Computed values

* tetragonal Ag$_{2}$Au [I4/mmm, no. 139], in the Pd$_{2}$Au lattice: r2SCAN meta-GGA mean NN distance 2.801 Å, ⟨d⟩ from the Ag site to its 12 NNs 2.811 Å
* trigonal CaYZn$_{2}$Ge$_{2}$ [P$\bar{3}$m1, no. 164], in the CaYCu$_{2}$Ge$_{2}$ lattice: PET-OMat-S (machine-learned potential) (remark: without LO-TO splitting) highest optical phonon frequency at Γ 252 cm^-1
* monoclinic Ge$_{2}$PN$_{3}$ [P2$_{1}$, no. 4]: GGA-PBEsol (remark: doubtful) volume 11.4 Å³ per atom
* orthorhombic WIn$_{2}$AsO$_{8}$ [Cmmm, no. 65]: HSE06 hybrid DFT minimum optical phonon frequency ω$_{min}$ at the Γ point (imaginary modes negative) 36.03 cm^-1
* orthorhombic ScPt$_{2}$In [Cmcm, no. 63]: WC density of states N(E) averaged over approximately E$_{F}$ ± 0.2 eV 0.492 states/eV per atom
* CuAg3Ge2S4Te2 [P1]: r2SCAN+D3(BJ) volume 23.5 Å³ per atom
* tetragonal CsLiCdSe$_{2}$ [I$\bar{4}$m2, no. 119]: AM05 volume 28.5 Å³ per atom
* Cs2KMoCl6 [Fm-3m]: HSE06 hybrid DFT largest single-site spin moment (m$_{max}$) 2.300 Bohr magnetons
* trigonal BaLaPd$_{2}$As$_{2}$ [P$\bar{3}$m1, no. 164]: PET-OMat-S (machine-learned potential) heat of formation -1.12 eV per atom
* orthorhombic PbHg$_{2}$ZnTe$_{4}$ [Pmm2, no. 25]: GW (G0W0@r2SCAN) calculated minimum direct energy gap 1.146 eV
* orthorhombic LaSO [Cmce, no. 64]: PET-MAD-S 1.6+D3(BJ) (machine-learned potential) mean κ$_{lat}$ (T = 300 K) 8.510 W/(m·K), isotropic average of the lattice thermal conductivity tensor at room temperature in the absence of isotopic disorder 8.525 W/(m·K)
* triclinic Ba$_{4}$BiAs$_{3}$O$_{10}$ [P1, no. 1], in the Ba$_{4}$BiSb$_{3}$O$_{10}$ lattice: GGA-PBEsol mean NN distance 2.019 Å, mean distance between the As site and its first-shell neighbors 1.922 Å
* Heusler MnFe$_{2}$Si: DFT-LDA total magnetic moment per atom 0.75 μ_B/atom; vs experimental value: saturation moment per atom = 0.44 μB (L2_1)
* tetragonal Co$_{2}$HfSi$_{2}$ [I4/mmm, no. 139], +3% biaxial strain parallel to (100): r2SCAN+SOC volume 13.5 Å³ per atom
* rhombohedral ScNiF$_{6}$ [R$\bar{3}$, no. 148], 1.5 GPa: r2SCAN+rVV10 total magnetic moment per atom 0.38 μ_B/atom
* orthorhombic TaNi$_{3}$ [Fmmm, no. 69]: HISS density of states N(E) averaged over approximately E$_{F}$ ± 0.4 eV 0.234 states/eV per atom
* Be3Zn2Te5 [R3m]: vdW-DF2 (remark: doubtful: it includes the strain energy of another functional's geometry) heat of formation -0.37 eV per atom
* tetragonal AuNiSn [P4/nmm, no. 129], in the CuNiSn lattice: GGA-PBEsol ρλ product along [001] 8.443 10⁻¹⁶ Ω m²
* Nb2TaMo4 [R3m]: GGA-PBEsol minimum optical phonon frequency ω$_{min}$ at the Γ point (imaginary modes negative) 147.1 cm^-1, phonon contribution to the basal-plane electrical resistivity at room temperature 5.557 micro-ohm cm, phonon-limited resistivity along the c axis at room temperature 6.333 micro-ohm cm, electron-phonon coupling strength λ 0.251, electron mean free path λ (300 K) 15.70 nm
* monoclinic Zr$_{6}$ScGa$_{2}$O$_{3}$ [C2/m, no. 12]: r2SCAN meta-GGA density of states N(E) averaged over approximately E$_{F}$ ± 0.4 eV 0.638 states/eV per atom
* rhombohedral Ga$_{4}$Al$_{2}$BP$_{7}$ [R3m, no. 160]: DFT-LDA calculated minimum direct energy gap 0.738 eV
* monoclinic Te$_{5}$Se$_{3}$O$_{16}$ [Pm, no. 6]: MACE-MPA-0+D3(BJ) (machine-learned potential) (remark: doubtful: it relaxed to a cell whose proportions differ from the given one's by over 8%) heat of formation -1.11 eV per atom
* ullmannite-type IrBiTe: SOGGA11 calculated minimum direct energy gap 0.855 eV
* monoclinic Cs$_{3}$RbCu$_{2}$P$_{2}$ [Pm, no. 6], -1.2% biaxial strain parallel to (100): r2SCAN meta-GGA (remark: doubtful) one-third of the trace of the high-frequency dielectric tensor 6.117, n$_{avg}$ (long-wavelength limit, mean over directions) 2.473